InAs (space group F-43m) doped with 6.6×10²⁰ cm⁻³ Sn occupying 3.7% of the In sublattice, periodic impurity array (q = 0), undoped r2SCAN+rVV10 latt. params., w/o SOC by LAK on r²SCAN geometries (remark: the same calculation in HSE06 missed its lab check; the sampled k-points may miss some valleys) → increase in the optical gap ΔEg,opt (undoped host, equal electron density in jellium) 1.323 eV, electron optical mass in the jellium-doped pure host at equal carrier density 0.253 mₑ, bare plasma frequency ωp of the dopant-free host with equally many electrons in jellium 1.90 eV